According to HSE06 hybrid DFT, Mg2HfTiO6 [R3] has a theoretical VBM–CBM gap of 5.5 eV.
At the G₀W₀@r2SCAN level, Co4Al2O9 [P-3c1] (start: r²SCAN) shows a lowest direct Eg^QP (G0W0 from r2SCAN) of 2.23 eV and a difference between the direct and fundamental band gaps (G0W0 from r2SCAN) of 0.04 eV.
According to r2SCAN meta-GGA, Y3AlPo6 [Cmc21] (temperature: 300) has a lattice thermal conductivity κL in the c direction at 300 K from the phonon BTE with the r2SCAN functional of 1.17 W/(m·K).
According to Boltzmann equation in r2SCAN, with Zn's mass set to 28, orthorhombic ZnSiN2 [Pna21] (temperature: 300, grain: 20, mass of: Zn, mass: 28.0) has a wave-like tunneling fraction of the lattice thermal conductivity at 300 K from the Boltzmann transport equation in r2SCAN with the mass of one element altered of 0.00 %, a Γ_4ph/Γ_total of heat-carrying phonons at 300 K (r2SCAN, BTE, mass of one element changed) of 3.0 %, a phonon mean free path at 50% cumulative lattice thermal conductivity at 300 K (BTE, r2SCAN, one element's mass changed) of 414.4 nm, a κL along a at 300 K (BTE, r2SCAN, one element's mass modified) of 68.91 W/(m·K), a κL along b at 300 K (r2SCAN, phonon BTE, modified mass for one element) of 72.69 W/(m·K) and a phonon thermal conductivity in the c direction at 300 K from the BTE with r2SCAN force constants and one element assigned a different mass of 78.10 W/(m·K).